{"compound": "PbZn₅La₂", "space_group": "No. 63", "system": "DFT-r2SCAN optimised structure, a_0 < c_0 < b_0", "method": "LAK", "G/A (ballistic) across (111) [×10¹⁵ S/m²]": 0.348}
{"compound": "Ag₅Ba", "space_group": "No. 191", "system": "geometry optimized at the r²SCAN level", "method": "r2SCAN meta-GGA", "G/A (ballistic) across (0001) [×10¹⁵ S/m²]": 0.679, "G/A (ballistic) across (101̄0) [×10¹⁵ S/m²]": 0.393, "G/A (ballistic) across (112̄0) [×10¹⁵ S/m²]": 0.415, "G/A (ballistic) across (101̄1) [×10¹⁵ S/m²]": 0.596}